DFT results

| formula | symmetry | theory | enthalpy of mixing ΔH_mix from the P4/mmm end members Mn3FeNi2 and Mn3CoNi2 [meV atom⁻¹] | ν (Hill average) | polycrystalline longitudinal sound velocity [km/s] | aggregate shear-wave velocity VS [km/s] | θD^el [K] |
|---|---|---|---|---|---|---|---|
| Co1 Fe1 Mn6 Ni4 | No. 139 | DFT-PBEsol | 2.576 | 0.312 | 6.004 | 3.140 | 463.3 |